{"compound": "TlYbS2", "space_group": "R-3m, No. 166", "method": "DFT (r2SCAN)", "largest spin magnetic moment in an atom-centered sphere [μ_B]": 0.71}